DFT results

Within DFT-PBEsol, Ca6SnSiO2 (space group Fm-3m) is found to have a formation enthalpy of -1.63 eV atom⁻¹.
Ca3Cu3AsPSb (space group P-62c) was studied in N12 (remark: doubtful: it includes the strain energy of another functional's geometry), where its formation enthalpy equals -0.65 eV atom⁻¹.
Sr2CoTcO6 (space group I4/m) was studied in DFT-PBEsol (remark: not the ground state), where its formation enthalpy equals -2.06 eV atom⁻¹.
Ti3NiPt3Bi4 (space group Cm) was studied in hybrid DFT (HSE06), where its formation enthalpy equals -0.59 eV atom⁻¹.
In3GaSb4 (space group Amm2) was studied in DFT (LDA), where its formation enthalpy equals -0.03 eV atom⁻¹.
Within PET-OMat-S (machine-learned potential), Ca4FeNi2C5 (space group C2/m) (remark: not the ground state) is found to have a formation enthalpy of -0.18 eV atom⁻¹.
Within MACE-MPA-0 (machine-learned potential), Li2IrBr6 (space group P-31m) (remark: doubtful: it includes the strain energy of another functional's geometry) is found to have a formation enthalpy of -0.96 eV atom⁻¹.
Within DFT-PBEsol, Ti3V2N4 (space group C2/m) is found to have a formation enthalpy of -1.63 eV atom⁻¹.
Within SevenNet-l3i5 (machine-learned potential), NiV2Se4 (space group C2/m) is found to have a formation enthalpy of -0.60 eV atom⁻¹.
Within DFT (LDA), LaY4P5 (space group Immm) (remark: doubtful: it includes the strain energy of another functional's geometry) is found to have a formation enthalpy of -1.64 eV atom⁻¹.
MgPd2 (space group Pnma) was studied in rev-vdW-DF2 (remark: doubtful: it includes the strain energy of another functional's geometry), where its formation enthalpy equals -0.59 eV atom⁻¹.
SrSbVO5 (space group P-1) was studied in MS1 (remark: doubtful: it includes the strain energy of another functional's geometry), where its formation enthalpy equals -2.42 eV atom⁻¹.
Within DFT-PBEsol, Mg4IrRhGe2 (space group P-6m2) is found to have a formation enthalpy of -0.49 eV atom⁻¹.
Within r2SCAN+rVV10+SOC, Sr8Ag (space group I4/mmm) (remark: doubtful: it includes the strain energy of another functional's geometry) is found to have a formation enthalpy of 0.04 eV atom⁻¹.
Within DFT (r2SCAN), Cs2Ga3 (space group I4/mmm) is found to have a formation enthalpy of -0.22 eV atom⁻¹.
A sheet of HfTaSe2Te2 (space group P2/m) (1 layer) was studied in r2SCAN+D3(BJ), where its formation enthalpy equals -0.83 eV atom⁻¹.